First-principles data

Formula & Symmetry & Functional & Interband ε2 (3 eV) & Interband ε2 (5 eV) \\
\hline
Y2RhAgGa4 & Amm2 & DFT-r2SCAN & 14 & 9.1 \\